First-principles data

Within MACE-MPA-0 (machine-learned potential), In3GaN3Sb (R3m) is found to have a minimum optical phonon frequency ω$_{min}$ at the Γ point (imaginary modes negative) of 39.59 cm⁻¹.
Within DFT (r2SCAN), Cd4ZnSSe4 (R3m) (remark: without LO-TO splitting) is found to have a highest-frequency Γ mode without LO–TO splitting of 282 cm⁻¹.
Ti5Ir3 (P4/mmm) was studied in HISS, where its DOS near E$_{F}$ (about ±0.2 eV) equals 0.203 states/eV per atom.
Within DFT (r2SCAN), CoAu5 (Cmmm) (remark: not the ground state) is found to have an average volume per atom of 16.8 A^3/atom.
rhombohedral LiCaCl$_{3}$ (No. 161) was studied in r²SCAN+D3(BJ)-ATM, where its reciprocal of the direction-averaged inverse hole effective mass equals 1.398 mₑ.
tetragonal CuHfP$_{2}$ (No. 129) was studied in vdW-DF-cx (remark: doubtful: the average over energy may be far from the value at the Fermi level itself, and can even change the other way), where its DOS near E$_{F}$ (about ±0.2 eV) equals 0.307 states/eV per atom.
Within DFT (r2SCAN), monoclinic Zn$_{3}$Cd$_{2}$S$_{2}$Te$_{3}$ (No. 8) is found to have an average volume per atom of 27.1 A^3/atom.
Zr₂FeLiO₆ (R3) was studied in vdW-DF-cx+U, where its net magnetic moment μ equals 0.50 μB per atom.
rhombohedral SbAsN$_{6}$ (No. 146) was studied in DFT-PBEsol, where its average volume per atom equals 11.7 A^3/atom.
spinel ZnGa2O4 (Fd-3m) was studied in PET-OMat-S (machine-learned potential), where its average volume per atom equals 10.8 A^3/atom.
orthorhombic AgBC$_{4}$P$_{2}$N$_{2}$ (No. 35) was studied in DFT (r2SCAN), where its average volume per atom equals 22.5 A^3/atom.
orthorhombic MnPSe (No. 31) was studied in DFT-PBEsol, where its E$_{form}$ equals -0.51 eV/atom.